First-principles data

Compound & Symmetry & Case & Theory & Remark & Result \\
\hline
non-polar orthorhombic (Pbcn) HfO2 with Zr on 50% of the cation sites, with the dopants filling adjacent cation planes in turn, normal to the polar phase's a axis & - & stress-free, Hf16Zr16O64 cell & r²SCAN+rVV10 & - & average QTAIM atomic charge of Zr 2.70 e; average QTAIM atomic charge of Hf 2.74 e; average QTAIM atomic charge of O -1.36 e \\
a-Si$_3$N$_4$ with an areal density of 4.3 per nm² for NH$_2$ and 4.3 per nm² for NH & - & reaction [C5HF6O2]* + HfCl4 → Cl* + [C5HF6O2]HfCl3 at a full inhibitor layer of hexafluoroacetylacetone (enol) (bound by Hhfac + NH2* → C5HO2F6* + NH3; 1.7 per nm²), less one molecule per cell,, surface cell area 1.16 nm², p = 10 Pa & transition-state theory on r²SCAN+rVV10 & not checked against measurements; from a constrained structure, not a true saddle; its edge-sharing tetrahedra may be unusually reactive; one patch of a glass that a learned potential made; other bonds change too; the slab has a lower form; with estimated vibrations & log10 of the net rate per site in s⁻¹ at 150 °C, ignoring competing reactions -12.5; log10 of the net rate per site in s⁻¹ at 250 °C, ignoring competing reactions -7.6; log10 of the net rate per site in s⁻¹ at 350 °C, ignoring competing reactions -4.3 \\
B substituting for Si at the Σ11 (113)[1-10] symmetric tilt grain boundary in fluorite CoSi2 & - & substituting on the most compressed Si site, one solute atom per 0.94 nm² & r2SCAN & not checked against measurements & ΔE$_{seg}$ from a substitutional site in bulk CoSi$_2$ (negative = attractive) -1.25 eV \\
dissociation of IrOI into IrO and I in the gas phase & - & - & PBE0-D3(BJ)//ωB97X-D3(BJ) & not checked against measurements; a ground state's spin is unsure & 0 K bond dissociation energy 2.81 eV \\
clean Cu(111) surface & - & reaction HfI4 → HfI3* + I* at a full inhibitor layer of butanethiol (bound by BuSH → C4H9S* + ½ H2; 6.1 per nm²), surface cell area 1.48 nm², p = 10 Pa & transition-state theory on r²SCAN+rVV10 & not checked against measurements; a higher saddle may lie on the way; a product has no bond to the surface, and might desorb; an inhibitor lifts off the surface, over an unknown barrier; an unconfirmed saddle; includes a rearrangement of the surface; the inhibitors move aside, over an unknown barrier; with estimated vibrations & log10 of the rate constant of the reverse reaction in s⁻¹ at 250 °C -4.6 \\
amorphous oxide of In and Ga in the atomic ratio 2:1 & - & In atom (bonded to 6 O; 3.02 Å from the defect) at interstitial H (charge -1; as H on metal; nearest metals In at 1.8 Å, In at 2.2 Å, In at 2.5 Å, In at 3.0 Å and In at 3.2 Å) & r2SCAN & such values missed their lab check, which had only other elements; a learned potential made the glass; usually not the lowest form at this charge; includes a lasting rearrangement of the glass & QCC C_Q for In-115 136 MHz; EFG asymmetry parameter η 0.34 \\
surface step SiF* + H* → HF* + Si* over Si-terminated NiSi$_2$(111) & - & - & r²SCAN+rVV10//rev-vdW-DF2 & the same calculation in rev-vdW-DF2 missed its lab check & E$_a$ relative to separately adsorbed reactants 2.06 eV \\
(1,5-cyclooctadiene)(ethylcyclopentadienyl)iridium adsorbed on bare Ir(111) & - & adsorbed without dissociation, 0.63/nm² & r²SCAN+rVV10 & - & net charge of the adsorbed species by Bader partitioning 0.20 e; ΔΦ -1.20 eV \\
a-Al$_2$O$_3$ (7.2 OH/nm²) & - & reaction C6H5S* + H2 → PhSH + H* at a full inhibitor layer of benzenethiol (bound by PhSH + OH* → C6H5S* + H2O; 2.7 per nm²), surface cell area 1.11 nm², p = 10 Pa & transition-state theory on HSE06-D3(BJ)//r²SCAN+rVV10 & r2SCAN+rVV10 missed its lab check on layers' densities and losses; one patch of a glass that a learned potential made; the reference surface relaxed to a lower form; the slab has a lower form & −k$_B$ d ln k$_{des}$/d(1/T) of the gaseous product at 250 °C 1.07 eV; base-10 logarithm of the product desorption rate constant in s⁻¹ at 250 °C 7.6 \\
the reaction CHC(C)C* → CCC* + CH* on Ni(111) & - & - & optB88-vdW//rev-vdW-DF2 & not checked against measurements & ΔE$_r$ (each adsorbed species calculated separately) -0.49 eV \\
InGaZnO4 & P2/m & Mn on Ga's site, Ga and Zn ordered in rows, charge +2, spin 1, about Cs symmetry, nucleus: O with 1 Mn at 1.67 Å and 2 Zn at 2.12 Å, 1.67 Å from the atom with the most spin & HSE06 & - & ¹⁷O A-tensor eigenvalue of smallest magnitude 5.36 MHz; principal component of A(¹⁷O) with the second-largest magnitude 13.0 MHz; principal component of A(¹⁷O) with the largest absolute value -30.4 MHz; core contribution to the ¹⁷O Fermi contact term -2.16 MHz \\
amorphous MoO$_3$ with 4.1 × 10¹⁴ OH/cm² (model of Mo native oxide) & - & reaction [C6H6N]* + MoCl5 → Cl* + [C6H6N]MoCl4 at a full inhibitor layer of aniline (bound by aniline + OH* → C6H6N* + H2O; 2.7 per nm²), less one molecule per cell,, surface cell area 1.46 nm², p = 10 Pa & transition-state theory on rev-vdW-DF2//r²SCAN+rVV10 & not checked against measurements; a structure isn't fully relaxed; an inhibitor lifts off the surface, over an unknown barrier; from a constrained structure, not a true saddle; its electronic state is in doubt; one patch of a glass that a learned potential made; with estimated vibrations & log10 of the net rate per site in s⁻¹ at 250 °C, ignoring competing reactions 2.5; log10 of the net rate per site in s⁻¹ at 400 °C, ignoring competing reactions 2.9; log10 of the net rate per site in s⁻¹ at 550 °C, ignoring competing reactions 2.4 \\
P at the Ir(111)/TiN(111) coincidence interface with Ti-terminated TiN & - & solute occupying an Ir site 1.0 Å from the interface plane, one per 1.02 nm², surface cells matched 16:13, rotated by 13.9°, TiN strained 0.8% and 0.8% & r2SCAN & not checked against measurements; an idealized interface, with no sites tried inside the TiN & E$_{seg}$ vs. substitutional solute in bulk Ir (E$_{seg}$ < 0: segregation favored) -0.37 eV \\
clean Mo(110) surface & - & bis(ethylbenzene)molybdenum adsorbed on a full inhibitor layer of pyridine (bound by pyridine → C5H4N* + ½ H2; 4.6 per nm²), in-plane cell area 1.54 nm² & transition-state theory on optB88-vdW//r²SCAN+rVV10 & not checked against measurements; a structure isn't fully relaxed; with estimated vibrations & Arrhenius activation energy E$_a$,des for desorption of the intact molecule, T = 250 °C 0.86 eV; log10(k$_{des}$/s⁻¹) for molecular desorption at 150 °C 8.1; log10(k$_{des}$/s⁻¹) for molecular desorption at 250 °C 10.1; log10(k$_{des}$/s⁻¹) for molecular desorption at 350 °C 11.4 \\
the product complex of the gas-phase ligand exchange RhCl3 + Zn(C2H5)2 → Rh(C2H5)Cl2 + Zn(C2H5)Cl & - & singlet & ωB97X-D3(BJ) & - & rhodium–carbon interatomic distance for the additional bond joining the reactants 2.25 Å; Mayer bond order of the additional Rh–C bond between the two reactants 0.31; rhodium–hydrogen interatomic distance for the additional bond joining the reactants 1.76 Å; Mayer bond order of the additional Rh–H bond between the two reactants 0.34; chlorine–zinc interatomic distance for the additional bond joining the reactants 2.30 Å; Mayer bond order of the additional Cl–Zn bond between the two reactants 0.53 \\
Li2CdPb & Fm-3m & r2SCAN structure & LAK + Boltzmann transport with a constant relaxation time & the same calculation in r2SCAN missed its lab check on Hall coefficients for a constant mean free path; the mean Hall coefficient's sign depends on the scattering that is assumed & low-field ordinary Hall constant at 295 K (positive if hole-like) -0.462 ×10⁻¹⁰ m³/C \\
monoclinic HfO2 & P21/c & interstitial H next to interstitial H, charge 0, C1 symmetry, local vibrational mode: the 3rd highest of 4, a rattling of H2 mixed with its rotation, which is far from harmonic & r2SCAN & - & harmonic vibrational frequency 1073 cm-1 \\
freestanding ZrO$_2$ membrane with (001) faces and 6 cation layers, derived from the tetragonal P42/nmc polymorph & - & Miller indices based on a 3.6 × 3.6 × 5.2 Å unit cell, replacement of 3 O with 2 N, 1 such per 26 Å² cell on each surface & r²SCAN+rVV10 & not checked against measurements; it may have no barrier to the lower form; only metastable & average bond distance in metal layer 1 counting inward from the surface (mean of top and bottom) 2.010 Å; average bond distance in metal layer 2 counting inward from the surface (mean of top and bottom) 2.171 Å; average bond distance in metal layer 3 counting inward from the surface (mean of top and bottom) 2.157 Å \\
gaseous TaO(OH)⁺ & - & doublet, cation of: hydroxooxotantalum & ωB97X-D3(BJ) & - & q$_{Hirshfeld}$(Ta) 1.25 e; Hirshfeld charge on the terminal O atom bonded to the central Ta -0.27 e; net Hirshfeld charge of the hydroxide ligand 0.02 e; Hirshfeld ρ$_s$(Ta) 1.01; Hirshfeld spin population ρ$_{spin}$ of the single-atom O substituent on the central Ta -0.01; Hirshfeld spin density on the hydroxide ligand 0.00 \\
the reaction PFO* → PO* + F* on Ru(0001) & - & - & rev-vdW-DF2 & this method missed its lab check & forward activation barrier from the adsorbed reactant 0.86 eV \\
4H-silicon carbide & - & complex formed by phosphorus substituting for silicon and interstitial oxygen, 4H polytype, charge 0, spin 1/2, on the hexagonal site of Si, about Cs symmetry, nucleus: P with 1 O at 1.59 Å and 3 C at 1.81 to 1.83 Å, part of the defect and with the most spin & DD-PBE0 on HSE06 geometries & this charge is never the stable one; the isotropic part lacks core polarization & A$_{iso}$(³¹P) 457 MHz; axial hyperfine parameter b of phosphorus-31 (with A∥ = a + 2b) 86.5 MHz \\
gaseous AlMe⁺ & - & doublet, cation of: methylaluminium & ωB97X-D3(BJ) & - & distance between the aluminum and carbon atoms 1.970 Å \\
reaction NiCl* → Ni* + Cl* on Al/Ni-terminated NiAl(110) precovered with 7.5 Al(CH3) per nm² & - & slab cell with a surface area of 0.94 nm² & rev-vdW-DF2 & this method missed its lab check on clean surfaces' barriers; the layer rearranges into a higher form than its reference, and a lower one may exist; an adsorbed state may be short-lived; the barrier may be too high, as the path starts above the reactants' lowest state; a reactant or product has no intact minimum & forward activation barrier from the adsorbed reactant 0.79 eV \\
polar orthorhombic (Pca21) HfO2 with Er on 12.5% of the cation sites and compensating vacancies on 3.12% of the O sites & - & stress-free, one quasi-random Hf28Er4O62 cell, single domain, axis 1 the long one and 3 along the polarization as counted from fluorite & r²SCAN+rVV10 & not checked against measurements & stiffness tensor element c$_{44}$ 80 GPa; stiffness tensor element c$_{55}$ 61 GPa; stiffness tensor element c$_{66}$ 107 GPa \\